First-principles data

Measurements on MnNi3 (Pm-3m) find an ordered moment of 3.18 μB (for Mn, ordered alloy, average Mn moment) and a saturation magnetisation of 1.13 T (aged for maximum atomic ordering, approximate value).
Task: estimate the r2SCAN result for L12 MnNi3.
Answer: maximum local magnetic moment 3.54 μ_B, magnetization 1.45 T, abs(P(EF)) 30 % and energy gain of the FM state over the most stable alternative spin configuration 97 meV per magnetic atom

In experiments on MnF2 (rutile, P42/mnm), the ordered moment is 5 μB (for Mn).
Q: What does r2SCAN+U give for MnF2 in Pbca?
A: The maximum local magnetic moment is 4.26 μ_B, the magnetization is 0.00 T and the energy gain of the FM state over the most stable alternative spin configuration is -12 meV per magnetic atom.

Task: estimate the r2SCAN result for Fe3Rh2Al in Cmmm, orthorhombic.
Answer: maximum local magnetic moment 3.24 μ_B, magnetization 1.47 T, abs(P(EF)) 18 % and energy gain of the FM state over the most stable alternative spin configuration 81.7 meV per magnetic atom

Task: estimate the r2SCAN result for Tc3Ge5 in Pnna, orthorhombic.
Answer: maximum local magnetic moment 0.48 μ_B, magnetization 0.09 T, abs(P(EF)) 75 % and energy gain of the FM state over the most stable alternative spin configuration 14 meV per magnetic atom

Task: estimate the r2SCAN result for Li2CuSiS4 in Pmn2_1, orthorhombic.
Answer: maximum local magnetic moment 0.39 μ_B, magnetization 0.00 T and energy gain of the FM state over the most stable alternative spin configuration -2 meV per magnetic atom

Q: What does r2SCAN give for KSr15Ir8Ta8O48 in R3 (remark: the magnetic order is undecided)?
A: The maximum local magnetic moment is 0.36 μ_B, the magnetization is 0.01 T and the energy gain of the FM state over the most stable alternative spin configuration is 0.0 meV per magnetic atom.

Q: What does r2SCAN give for ThCo2Si2 in I4/mmm, tetragonal?
A: The maximum local magnetic moment is 0.82 μ_B, the magnetization is 0.21 T, the abs(P(EF)) is 13 % and the energy gain of the FM state over the most stable alternative spin configuration is 7 meV per magnetic atom.

Q: What does r2SCAN give for Fe4Co3Pt in R-3m, rhombohedral?
A: The maximum local magnetic moment is 3.15 μ_B, the magnetization is 2.21 T, the abs(P(EF)) is 67 % and the energy gain of the FM state over the most stable alternative spin configuration is 70 meV per magnetic atom.